First-principles data

When PtRu₅ (Pmmm) is calculated with PBE, the D_calc is 13.76 g cm⁻³, the mean nearest-neighbor separation is 2.663 angstrom, the a-axis length is 2.706 angstrom, the unit-cell parameter b is 3.828 angstrom, the cell parameter along the c axis is 8.163 angstrom and the mean Ru-site bond distance (CN = 12) is 2.705 angstrom. We ran PET-OMat-S (machine-learned potential) on InGa3Sb3As (Cm) and found that its V/N is 29.9 Å^3/atom.